DFT results

r2SCAN with a full core hole gives the O atom (of those within 4 Å) whose 1s level changes most at an O vacancy (charge 0) in amorphous InGaZnO4 (remark: such values missed their lab check; a learned potential made the glass; some sites may ionize in a larger cell; some sites include a lasting rearrangement of the glass) an avg. O K-edge XAS ΔE_onset (3 sites bonded to 2 In + 2 Zn, ref. same atom without defect) of -0.11 eV, an avg. O K-edge XAS ΔE_onset (3 sites bonded to 3 In + 1 Ga, ref. same atom without defect) of -0.42 eV, an avg. O K-edge XAS ΔE_onset (4 sites bonded to 1 In + 2 Ga, ref. same atom without defect) of -0.67 eV, a shift of the onset of the O K-edge absorption (relative to the same atom without the defect, mean over the 7 sites where it's bonded to 1 In, 1 Ga and 1 Zn) of -0.28 eV, a shift of the onset of the O K-edge absorption (relative to the same atom without the defect, mean over the 5 sites where it's bonded to 1 In, 1 Ga and 2 Zn) of -0.12 eV and an avg. O K-edge XAS ΔE_onset (4 sites bonded to 1 In + 3 Zn, ref. same atom without defect) of -0.19 eV.
r2SCAN with a full core hole gives an O atom (of a hydroxyl; neighbours In at 2.16 Å (which has 5 O), In at 2.22 Å (6 O); H at 0.980 Å; 0.98 Å from the defect) at interstitial H (charge +1; as a hydroxyl; nearest metals Zn at 2.5 Å, In at 2.6 Å, In at 2.7 Å, In at 2.9 Å and In at 3.2 Å) in amorphous In-Ga-Zn-O (In:Ga:Zn = 2:1:1) (remark: such values missed their lab check; a learned potential made the glass) an O K-edge XANES onset shift (same atom, with defect minus without) of 1.91 eV and a shift of the intensity-weighted mean energy of the O K-edge absorption vs. the same atom with the defect absent of 0.91 eV.